Calculated properties

When NbV2Pt (No. 40) is calculated with DFT-r2SCAN, the relative change in magnetic moment per unit volumetric strain, (dM/M)/(dV/V) is 3.41 and the bulk modulus under hydrostatic loading is 207 GPa.
When Cs2YAgAt6 (No. 225) is calculated with r2SCAN+rVV10, the nearest-neighbour bond length d(Ag–At) is 3.05 Å, the nearest-neighbour bond length d(Y–At) is 3.09 Å and the nearest-neighbour bond length d(Cs–At) is 4.34 Å.
When MgFeF5 (No. 14) is calculated with DFT-HSE06, the largest sphere-integrated Fe moment magnitude is 4.07 μ_B and the largest sphere-integrated F moment magnitude is 0.12 μ_B.
We ran DFT-r2SCAN on Ti4AuSnN2 (No. 187) and found that its free-carrier plasma frequency is 3.22 eV, its RMS Fermi velocity is 3.52 ×10⁵ m/s, its λ × ρ0 is 18.8 ×10⁻¹⁶ Ω m², its ωp,min is 1.61 eV, its maximum plasma energy ħω_p is 3.77 eV and its ρλ along the most favorable axis is 14.0 ×10⁻¹⁶ Ω m².